interstitial H near the interface of amorphous SiO2 on amorphous InGaZnO4 (model 2), 0.9 Å into the amorphous SiO2 from interface 2, bonded to 1 O at charge +1, bonded to 1 Zn at charge -1 by TASK (remark: one site in one model; its depth differs with its charge; the same calculation in HSE06 missed its lab check) -> (+1/-1) charge transition level above the a-InGaZnO₄ VBM 2.46 eV
an O vacancy with added NH near the interface of amorphous Al2O3 on amorphous InGaZnO4, 1.5 Å into the amorphous InGaZnO4 from interface 1 by TASK (remark: one site in one model; a metastable level in HSE06; the passivant doesn't stay bonded at the defect; includes a wider rearrangement of the stack; the same calculation in HSE06 missed its lab check) -> (+4/+3) charge transition level above the a-InGaZnO₄ VBM 1.05 eV